Calculated properties

With r²SCAN+rVV10, we obtain for ZrCp(NMe2)3 adsorbed on fluorinated monoclinic ZrO2(-111), with 18.0 F per nm² (coverage 0.75 per nm², intact) (remark: not checked against measurements; the surface is metastable, as it has a lower form; a bond of the surface opens) an adsorption energy (negative if bound) of -1.23 eV. With DFT (r2SCAN), we obtain for Zn on W's site in WC in P-6m2 (rich limits set by the pure elements or spontaneous vacancies, ignoring other compounds) (remark: not checked against measurements) a solution energy (W-rich, Zn from bulk Zn) of 4.81 eV and a solution energy (C-rich, Zn from bulk Zn) of 4.35 eV. With rev-vdW-DF2 on r²SCAN+rVV10 geometries, we obtain for the reaction Ga-O + H2 → Ga-H + H-O of one molecule with one Ga-O bond in a-Ga₂O₃ (one bond chosen as representative, 1.84 Å long, coordination 5 O at the attacked Ga and 3 Ga at the leaving O, angles to the bond at that O 99° and 129°) (remark: barely checked against measurements; a learned potential made the glass; other bonds change too; probably about 0.2 eV too low, to judge by coupled cluster on molecules; the search is unsure in glasses with a metal; reducing the cations instead may be far more favourable; the attacked bond doesn't fully break) a transition-state energy (relative to the free gas and the empty glass) of 2.22 eV and an activation barrier (from the molecule's lowest state beside the bond) of 2.09 eV. With ωB97M-V/SMD//B3LYP-D4 with no outer waters, we obtain for the aqueous conversion of [WO2(C7H4O3)(OH)2]²⁻ (distorted octahedral, singlet, ligand bound by 1 carboxyl O and 1 phenolic O) to [WO2(C7H5O3)(OH)3]²⁻ (octahedral, singlet, ligand bound by 1 carboxyl O, protonated at phenolic O) (balanced by liquid water; ligand, in any protonation state: salicylate) (remark: not checked against measurements) a standard Gibbs energy change at 25 °C of 27.5 kJ/mol. With ωB97M-V/SMD//B3LYP-D4, we obtain for NH₄⁺-assisted cleavage by F⁻ of the Si–Ge bond in a SiH₃-GeH₃ cluster representing SiGe in water (1 M pre-complexed etchant, +3 explicit H2O, associative route) (remark: this method missed its lab check; ωB97M-V's barriers for Ge and SiGe are far above those from measured etch rates) a Gibbs energy barrier at 25 °C (largest rise from the reactants or any minimum reached first) of 73.7 kJ/mol and a log10 of the Eyring rate per bond in s⁻¹ (25 °C, 1 mol/L of preassociated etchant) of -0.1. Calculations on yttrium substituting for aluminum adjacent to zinc substituting for aluminum in alpha-Al₂O₃ (charge +1, spin 1, about C1 symmetry, nucleus: Zn with 4 O at 1.87 to 2.05 Å, part of the defect, 2.51 Å from the atom with the most spin) with PBEsol on HSE06 geometries yield a quadrupole coupling eQVzz/h of ⁶⁷Zn of 31.6 MHz and a net spin on the atom (in its Voronoi cell) of 0.057 electrons. Calculations on an In atom (bonded to 6 O; 2.91 Å from the defect) at an O vacancy with one H 2.4 Å away (charge -1; as H on metal; the missing O was bonded to 1 Ga and 2 Zn; the metals nearest to the vacant site are Zn at 1.5 Å, Ga at 1.6 Å, Zn at 1.6 Å, Zn at 3.5 Å and Ga at 3.6 Å) in amorphous InGaZnO₄ with a low mass density of 5.24 g cm⁻³ with LAK on r²SCAN geometries (remark: such values missed their lab check, which had only other elements; a learned potential made the glass; metals trap two of the electrons, and in HSE06 such forms are almost never as stable as charge +1) yield a quadrupole coupling C_Q of ¹¹⁵In of 201 MHz. Calculations on polar orthorhombic (Pca21) Hf0.5Zr0.5O2 with Mg on 3.12% of the cation sites and W on 3.12% of the cation sites (stress-free, one quasi-random Hf15Zr15MgWO64 cell, uniform polarization reversal with the polar and spacer layers swapping roles) with r²SCAN+rVV10 (remark: another path to the same state is lower) yield a volume per cation site (at the transition state) of 35.60 Å³ and a calculated band gap (at the transition state) of 3.35 eV. With DFT (r2SCAN), we obtain for interstitial O at the Si-terminated CoSi₂(111)/N-terminated WC-type TaN(0001) coincidence interface (interfacial solute density of one atom per 0.86 nm², 7:12 surface cells in coincidence at 10.9°, TaN side strained by -2.2% and -2.2%) (remark: this method missed its lab check; an idealized interface, with no sites tried inside the TaN; a lower structure may exist; the clean interface may be only metastable; the fracture surfaces are metastable; a lower, rearranged form isn't counted; the conductor would break within itself first) a Rice-Wang change in the work of separation per solute atom (negative if embrittling) (solute on the TaN fracture surface) of -0.23 eV and a change in the work of separation per area (solute on the TaN fracture surface) of -0.04 J/m². With r²SCAN+rVV10, we obtain for ferroelectric orthorhombic (Pca2_1) Hf₀.₅Zr₀.₅O₂(001) sandwiched between short-circuited Si-terminated CoSi₂(001) electrodes (8 cation planes thick, ordered alloy, fluorite-type CoSi2 strained to fit the film, abrupt single-domain model, polarization counted from cubic fluorite, with 1/2 N added for each outermost cation at its top interface, polarized away from the top interface) (remark: not checked against measurements; the electrode is strained by up to 5.1%) a shift of the top interface's electron barrier from the stoichiometric interface's of -0.36 eV. With r²SCAN on r²SCAN+rVV10 geometries, we obtain for a free-standing (110) film of 6 cation layers cut from rutile (P42/mnm) SnO2 (2×1 cell, bare, doped with 1 Ge for Sn per 43 Å² cell, dopants in the middle layers) (remark: not checked against measurements) a solution energy (taking up rutile GeO2 and giving off rutile SnO2) of 0.529 eV per Ge and a magnitude of the change on doping in the vacuum-level step of 0.08 eV. With DFT (r2SCAN), we obtain for an O atom (bonded to 2 In and 2 Zn; 2.98 Å from the defect) at an O vacancy with one H 2.0 Å away (charge -1; as H on metal; the missing O was bonded to 3 In and 1 Zn; the metals nearest to the vacant site are Zn at 1.5 Å, In at 2.0 Å, In at 2.3 Å, In at 2.8 Å and In at 3.0 Å) in amorphous In-Zn oxide (In:Zn = 1:1) (remark: such values missed their lab check; a learned potential made the glass; it may ionize in a larger cell; metals trap two of the electrons, and in HSE06 such forms are almost never as stable as charge +1) a quadrupole coupling C_Q of ¹⁷O of 2.17 MHz and a field-gradient asymmetry η of 0.23.